First-principles data

1. WRh in Pmma, no. 51, +2.4% biaxial strain parallel to (010): PBEsol calculated electronic band gap 0.00 eV; vs measured: unstrained WRh (phase not stated): band gap = 0 eV (a metal, no gap)